Ce2TiO5 [Pnma] was studied in r2SCAN+U, where its formation energy per atom equals -3.72 eV atom⁻¹.
Within HSE06, LiLa2WO6 [P21/c] is found to have a max abs(m) in W atomic spheres of 0.39 μB.
C18H12BeN2O2S2 [Aea2] was studied in r2SCAN+rVV10, where its NN H–C separation equals 1.08 angstrom, its NN C–O separation equals 1.31 angstrom, its NN N–C separation equals 1.33 angstrom, its dNN(C–C) equals 1.36 angstrom, its NN Be–O separation equals 1.58 angstrom and its NN C–S separation equals 1.72 angstrom.
tetragonal YZn3Si [No. 107] was studied in r²SCAN, where its formation energy per atom equals -0.47 eV atom⁻¹.
tetragonal HfZr2Sn [No. 123] was studied in r²SCAN, where its average atomic basin volume of hafnium from Bader analysis equals 20.5 Å3, its average atomic basin volume of zirconium from Bader analysis equals 19.0 Å3 and its average atomic basin volume of tin from Bader analysis equals 29.7 Å3.
Sr2Zn3Al [Cm] was studied in r²SCAN, where its free-carrier plasma energy without interband screening equals 3.54 eV, its minimum unscreened plasma energy over polarizations equals 2.83 eV, its lowest plasmon energy equals 11.10 eV, its negative of the ratio of the real to the imaginary part of the permittivity at 633 nm equals 0.41, its solar absorptivity of the opaque material equals 38 % and its visible light transmittance of a 10 nm film equals 26 %.
Co4Cu [I4/m] was studied in r²SCAN, where its R(450 nm) equals 62 %, its R(550 nm) equals 60 %, its R(633 nm) equals 62 % and its R(650 nm) equals 63 %.
Within r2SCAN shifted to the HSE06 gap + spin-orbit coupling, cubic Cs2LiLaAt6 [No. 225] is found to have a long-wavelength index of refraction of 2.09, a clamped-ion dielectric permittivity ε(∞) of 4.38, a n(589 nm) of 2.23, a V-number of 9.1, a direct-transition absorption onset at α = 1 × 10⁴ cm⁻¹ of 3.12 eV and a theoretical offset of the absorption onset above the band gap of 0.08 eV.
Ti3Fe2 [P4/mmm] was studied in r²SCAN, where its DOS at the Fermi level equals 0.51 per eV per atom.
rhombohedral K3Pm3ThSe8 [No. 166] was studied in r2SCAN+rVV10, where its electron eff. mass (ab plane) equals 0.63 m0 and its conduction-band effective mass along c equals 0.91 m0.
Within r²SCAN, tetragonal SrCuZnGa2 [No. 119] is found to have a Vzz(Sr) of 0.98 ×10²¹ V/m², an asymmetry parameter η of the Sr EFG tensor of 0.00, a size of the Sr NMR quadrupolar coupling CQ of 7.26 MHz, a Sr NQR frequency ν_NQR (highest line) of 1.21 MHz, a Vzz(Cu) of 0.19 ×10²¹ V/m² and an asymmetry parameter η of the Cu EFG tensor of 0.00.
Within r²SCAN, monoclinic Ni7Pt5 [No. 12] is found to have a total magnetic moment per atom of 0.62 μB/atom.